First-principles data

rutile TiO2 with 1 Al for Ti and 1 Ta for Ti in 8 formula units (lowest arrangement found, (110) film at -2% biaxial strain, space group Cm, the ideal rutile cell's axes a ≤ b, single domain at 0 K and fixed strain) was studied in r²SCAN+rVV10 with PBEsol's Born charges and ε∞ (remark: this method missed its lab check; for one orientation of the dopants; the cell is polar, so this may be a frozen ferroelectric's response; undoped rutile TiO2 comes out much too soft), where its average static permittivity ⟨ε_s⟩ equals 64.1, its out-of-plane static κ equals 102, its static dielectric tensor component ε_aa equals 69.4, its static dielectric tensor component ε_bb equals 69.4 and its zero-frequency relative permittivity for E ∥ c equals 53.5.